First-principles data

With DD-PBE0 on HSE06 geometries, we obtain for Fe on Ga's site next to P on N's site in wurtzite GaN in P63mc (charge -1, spin 2, about Cs symmetry, nucleus: N with 4 Ga at 1.95 to 1.98 Å, 2.79 Å from the atom with the most spin) an isotropic ¹⁴N hfcc of 3.80 MHz, a ¹⁴N anisotropic hyperfine constant b (A∥ = a + 2b) of 0.41 MHz, a CQ(¹⁴N) of 0.12 MHz and a spin density integrated over the atom's Voronoi cell of 0.027 electrons.
Calculations on B on Al's site next to interstitial N in wurtzite AlN in P63mc (charge +1, spin 1, about Cs symmetry, nucleus: N with 4 Al at 1.84 to 1.87 Å, 2.64 Å from the atom with the most spin) with PBEsol on HSE06 geometries (remark: the ground state is unsure) yield an isotropic ¹⁴N hfcc of 3.10 MHz, a ¹⁴N anisotropic hyperfine constant b (A∥ = a + 2b) of 1.48 MHz, a CQ(¹⁴N) of -0.26 MHz and a spin density integrated over the atom's Voronoi cell of 0.058 electrons.
Calculations on an Ir_Si center in β-Si3N4 (charge -1, spin 1, about Cs symmetry, nucleus: N with 3 Si at 1.71 to 1.75 Å, 4.51 Å from the atom with the most spin, mean of 2 alike) with HSE06 (remark: the ground state is unsure) yield an isotropic ¹⁴N hfcc of 2.08 MHz, a ¹⁴N anisotropic hyperfine constant b (A∥ = a + 2b) of 0.33 MHz, a CQ(¹⁴N) of -2.33 MHz, an asymmetry of the EFG tensor of 0.30, a spin density integrated over the atom's Voronoi cell of 0.012 electrons and a l = 0 projected spin population in the atom's PAW sphere of 0.001 electrons.
With PBEsol on HSE06 geometries, we obtain for O on N's site next to a vacancy of B in BN in F-43m (charge -1, spin 1/2, about Cs symmetry, nucleus: N with 3 B at 1.47 to 1.49 Å, 2.74 Å from the atom with the most spin, mean of 2 alike) an isotropic ¹⁴N hfcc of 12.7 MHz, a ¹⁴N anisotropic hyperfine constant b (A∥ = a + 2b) of 7.40 MHz, a CQ(¹⁴N) of -1.89 MHz and a spin density integrated over the atom's Voronoi cell of 0.144 electrons.